formula, case, functional, remark, result
clean Si(100)-p(2×2) with buckled dimers, "C atom (bonded to 2 H and C, and to Si of the surface; one of 2 alike) of intact adsorbed C2H4, coverage 0.85 per nm²", r²SCAN ΔSCF on r²SCAN+rVV10 geometries, not checked against measurements, ΔE_B(C 1s) relative to C coordinated by 2 H and one C in C2H4 gas -1.97 eV; initial-state C 1s binding energy shift with respect to C bound to 2 H and another C in gaseous C2H4 0.70 eV; ΔBE_final-state(C 1s) vs. C bonded to 2 H and C in C2H4(g) -2.67 eV
Nb on Mo's site beside an adatom of H in free-standing monolayer 2H-MoS2, -, HSE06, "the same atoms are lower as another defect; such sites, shapes and spins missed their lab check", total magnetic moment (spin only) in charge state +1 1 Bohr magnetons; nearest-neighbor distance of the Nb atom (to S) in the +1 charge state 2.42 Å; Bader charge on Nb (q = +1) 1.69 e; nearest-neighbor distance of the H atom (to S) in the +1 charge state 1.35 Å; Δz of H above the outermost atomic plane (q = +1) 1.27 Å; Bader charge on H (q = +1) 0.10 e
unsupported (111) nanosheet comprising 3 cationic layers of orthorhombic Pca21-ZrO2, "polar axis c, with 4 H2O taken up on each face and 1 × (H⁺ taken off on the positive face and H⁺ added on the negative face) per 46 Å² cell", r²SCAN+rVV10, not checked against measurements, mean bond distance from O to its 3 nearest-neighbor cations at the surface the polarization points away from 2.13 Å; mean atoms-in-molecules (AIM) charge per O atom bonded to 3 cations at the negative (P−) polar face -1.32 e; mean bond distance from O to its 4 nearest-neighbor cations at the surface the polarization points away from 2.19 Å; mean atoms-in-molecules (AIM) charge per O atom bonded to 4 cations at the negative (P−) polar face -1.34 e; mean M–(μ_1-OH) distance on the P− side 2.18 Å; mean Bader charge of OH ligands bound to 1 cation on the face at the negative end of the polarization -0.70 e
antipolar Pbca-ZrO2 with 3.12% of the host cations replaced by magnesium and 1.56% of the oxygen sites left vacant to compensate, "clamped to the polar phase's (001) plane at 0% biaxial strain, in its own lowest orientation, one quasi-random Zr31MgO63 cell", r²SCAN+rVV10, not checked against measurements, film energy relative to the polar orthorhombic phase (Pca2_1) film -9.3 meV per formula unit